{"compound": "(0 1 0)-oriented MgZn2S3 surface", "space_group": "Cc", "system": "film 17.2 angstroms in thickness", "method": "PBE0@PBE", "valence band maximum below the vacuum level [eV]": 7.23}
{"compound": "willemite-II Si3N4", "space_group": "I-43d", "system": "silicon-site bismuth (Bi_Si), 1 in every 12 substituted", "method": "r2SCAN+D3(BJ)", "net μ_spin per cell [μ_B]": 1, "largest atomic spin magnetic moment [μ_B]": 0.153}